First-principles data

According to r²SCAN, a substitutional magnesium impurity at the boron site in h-BN [No. 194] (-1 charge state, lattice parameters fixed at experimental values) (remark: such values missed their lab check, which had only other elements) has an initial-state chemical shift of the boron 1s binding energy for one atom 2.5 Å from the centre of the defect, referenced to the perfect lattice of -1.69 eV, an initial-state chemical shift of the B 1s binding energy with respect to the defect-free host, averaged over 5 atoms located 2.6 Å from the center of the defect of -1.69 eV and an initial-state chemical shift of the B 1s binding energy with respect to the defect-free host, averaged over 3 atoms located 3.2 Å from the center of the defect of 0.01 eV.